Simulation summary

Crystal & Space group & Case & Theory & Remark & Surface energy [J/m²] \\
\hline
HgPtSe & F-43m & (211) surface & r²SCAN+rVV10 & perhaps lowered by a distortion & 0.28 \\
hafnium telluride Hf$_{5}$Te$_{4}$ & I4/m & (120) slab & r²SCAN & - & 0.69 \\
tungsten oxide W$_{3}$O$_{8}$ & Cmmm & (010) slab & r²SCAN+U & - & 0.49 \\
S$_{3}$SbTl$_{3}$ (10$\bar{1}$1) & R3m & - & r²SCAN+rVV10 & - & 0.26 \\